Simulation summary

ZrNiCuSi2 in I-4m2 was studied in r2SCAN+rVV10, where its density of states N(E) averaged over approximately EF ± 0.4 eV equals 0.284 states/eV per atom.
F substituting for O in PtCoO2 in R-3m (1 in 14) was studied in N12, where its density of states N(E) averaged over approximately EF ± 0.4 eV equals 0.413 states/eV per atom.
Within r2SCAN-L, a neutral Cr vacancy (site 3 of 3) in Nb4WCr3N4 in P4mm (48-atom cell) is found to have a density of states N(E) averaged over approximately EF ± 0.4 eV of 0.404 states/eV per atom.
Within DFT-LDA, Ba2Sr2Pd intermetallic in P4/mmm is found to have a density of states N(E) averaged over approximately EF ± 0.4 eV of 0.685 states/eV per atom.
Within HSE12, La2NiPdZn intermetallic in Cm is found to have a density of states N(E) averaged over approximately EF ± 0.4 eV of 0.498 states/eV per atom and a mixing enthalpy with respect to Immm La2Ni2Zn and Immm La2Pd2Zn of 5.701 meV/atom.
Within HSE06 hybrid DFT, MgY2Sn9 intermetallic in P4/mmm is found to have a density of states N(E) averaged over approximately EF ± 0.4 eV of 0.403 states/eV per atom.
Within r2SCAN+SOC, As substituting for Si in Pt5PbSi in P4/mmm (1 in 4) is found to have a density of states N(E) averaged over approximately EF ± 0.4 eV of 0.245 states/eV per atom.
A Hf atom occupying a Sc lattice site in yttrium scandium nitride (YSc2N3) in P-3m1 (substitution level 1/8) was studied in DFT (PBEsol), where its density of states N(E) averaged over approximately EF ± 0.4 eV equals 0.088 states/eV per atom.
A neutral Ti antisite on the Mn site in Ti3MnRh2 intermetallic in P4/mmm (simulation box of 24 atoms) was studied in HSE12s, where its density of states N(E) averaged over approximately EF ± 0.4 eV equals 0.581 states/eV per atom.
Within DFT (PBEsol), Al substituting for Sn (site 1 of 3) in Ba2CuZn3Sn4 in C222 (1 in 12) (remark: doubtful) is found to have a density of states N(E) averaged over approximately EF ± 0.4 eV of 0.319 states/eV per atom.
Within SCAN+rVV10, a Pb atom occupying a Si lattice site in A15 trivanadium silicide in Pm-3n (dopant: Pb, 25%) is found to have a density of states N(E) averaged over approximately EF ± 0.4 eV of 1.067 states/eV per atom.
A neutral Al vacancy (next to 3 As and 3 P) in GaAl6P3As4 in P-1 (28-atom cell) was studied in r2SCAN meta-GGA, where its density of states N(E) averaged over approximately EF ± 0.4 eV equals 0.393 states/eV per atom.
Ca2LaCu4Si4 in C2/m was studied in MS-PBEl, where its density of states N(E) averaged over approximately EF ± 0.4 eV equals 0.427 states/eV per atom.
Within r2SCAN meta-GGA, a neutral Fe vacancy (next to 4 Co and 10 Fe) in Fe9Co2Pt in P4/mmm (24-atom cell) is found to have a density of states N(E) averaged over approximately EF ± 0.4 eV of 0.521 states/eV per atom, a spin polarisation in the vicinity of the Fermi level of -51.19 %, a M_tot per cell of 56.13 Bohr magnetons and a maximum local spin moment of 3.049 Bohr magnetons.
Y6As2SbBi3 in P-1 was studied in r2SCAN+D3(BJ), where its density of states N(E) averaged over approximately EF ± 0.4 eV equals 0.137 states/eV per atom.
Within HSE06 hybrid DFT, an Al atom occupying an In lattice site (site 2 of 3) in Ag2In5 intermetallic in I4/mmm (substitution level 1/25) is found to have a density of states N(E) averaged over approximately EF ± 0.4 eV of 0.353 states/eV per atom.
A Ca atom occupying an Y lattice site in YZrCo2 intermetallic in P4/mmm (substitution level 1/8) was studied in HISS, where its density of states N(E) averaged over approximately EF ± 0.4 eV equals 0.452 states/eV per atom, its spin polarisation in the vicinity of the Fermi level equals 15.17 %, its M_tot per cell equals 9.896 Bohr magnetons and its maximum local spin moment equals 1.688 Bohr magnetons.
Within vdW-DF3-opt1, a neutral Te vacancy in lanthanum indium telluride (La5InTe4) in I4/m (simulation box of 30 atoms) is found to have a density of states N(E) averaged over approximately EF ± 0.4 eV of 0.617 states/eV per atom.
Within vdW-DF3-opt1, CaCu2AsSb in P3m1 is found to have a density of states N(E) averaged over approximately EF ± 0.4 eV of 0.478 states/eV per atom.
Within r2SCAN meta-GGA, Al substituting for Ge in Mn2CoGe in F-43m (1 in 8) (remark: doubtful: the run may have ended in a false, metastable or unconverged electronic or spin state) is found to have a density of states N(E) averaged over approximately EF ± 0.4 eV of 0.509 states/eV per atom and a spin polarisation in the vicinity of the Fermi level of -28.17 %.
Within mBEEF, magnesium nickel rhodium phosphide (Mg5NiRh5P) in C2/m (middle pair) is found to have a density of states N(E) averaged over approximately EF ± 0.4 eV of 0.298 states/eV per atom.
V substituting for Ni in Ni3Si in Pm-3m (1 in 24) was studied in DFT (PBEsol), where its density of states N(E) averaged over approximately EF ± 0.4 eV equals 0.654 states/eV per atom, its spin polarisation in the vicinity of the Fermi level equals 0.68 %, its M_tot per cell equals 1.106 Bohr magnetons and its maximum local spin moment equals 0.463 Bohr magnetons.
Within r2SCAN meta-GGA, Hf2PtGa2 in C2/m is found to have a density of states N(E) averaged over approximately EF ± 0.4 eV of 0.567 states/eV per atom.
Within DFT (PBEsol), a Hf atom occupying a Nb lattice site in niobium subcarbide in P-3m1 (substitution level 1/18) is found to have a density of states N(E) averaged over approximately EF ± 0.4 eV of 0.531 states/eV per atom.
zirconium palladium antimonide (Zr2PdSb3) in P-4m2 was studied in DFT (PBEsol), where its density of states N(E) averaged over approximately EF ± 0.4 eV equals 0.542 states/eV per atom.
Within r2SCAN meta-GGA, a S atom occupying an O lattice site in radium lanthanum molybdenum oxide (Ra2LaMoO6) in I4/mmm (substitution level 1/18) is found to have a density of states N(E) averaged over approximately EF ± 0.4 eV of 0.418 states/eV per atom.
Within r2SCAN+SOC, Y6RuRh5 in Cmmm is found to have a density of states N(E) averaged over approximately EF ± 0.4 eV of 0.387 states/eV per atom.
SrCa3Zn2 intermetallic in P4mm was studied in r2SCAN+D3(BJ)-ATM+SOC, where its density of states N(E) averaged over approximately EF ± 0.4 eV equals 0.763 states/eV per atom.
A neutral Zn vacancy in hafnium zinc carbide (Hf2ZnC) in R-3m (simulation box of 28 atoms) was studied in DFT-LDA, where its density of states N(E) averaged over approximately EF ± 0.4 eV equals 0.436 states/eV per atom.
europium rhodium aluminum silicide (EuRhAl4Si2) in P4/mmm was studied in r2SCAN meta-GGA, where its density of states N(E) averaged over approximately EF ± 0.4 eV equals 0.439 states/eV per atom, its spin polarisation in the vicinity of the Fermi level equals 49.41 % and its maximum local spin moment equals 6.459 Bohr magnetons.
YbNi4Au intermetallic in F-43m was studied in DFT (PBEsol) (remark: doubtful), where its density of states N(E) averaged over approximately EF ± 0.4 eV equals 3.013 states/eV per atom.
Within r2SCAN+rVV10, a neutral W antisite on the Cr site in Ta4WCr intermetallic in P4/mmm (simulation box of 24 atoms) is found to have a density of states N(E) averaged over approximately EF ± 0.4 eV of 0.965 states/eV per atom.